Within transition-state theory on optB88-vdW//r2SCAN+rVV10 (no better than guessing on published processes), the initial uptake of HfCl4 after the inhibitor butanoic acid (100 Pa; a full layer wherever it stays) on bare W(110) versus amorphous SiO2 with 4.1 OH per nm² (precursor at 10 Pa) (remark: r2SCAN+rVV10 missed its lab check on sticking probabilities; first steps on ideal surfaces, not a film's selectivity; one patch of a glass that a learned potential made; the limits are for a further step that takes 1 s or no time; the slab has a lower form; this approach missed its lab check on selectivity; uptake on SiO2 is rough; uptake on W(110) is rough) is found to have a lower limit of log10 of the uptake rate on W(110) over that on SiO2 (150 °C) of -8.2, a lower limit of log10 of the uptake rate on W(110) over that on SiO2 (250 °C) of -10.1, a lower limit of log10 of the uptake rate on W(110) over that on SiO2 (350 °C) of -7.5, a upper limit of log10 of the uptake rate on W(110) over that on SiO2 (150 °C) of 0.0, a upper limit of log10 of the uptake rate on W(110) over that on SiO2 (250 °C) of 8.2 and a upper limit of log10 of the uptake rate on W(110) over that on SiO2 (350 °C) of 7.6.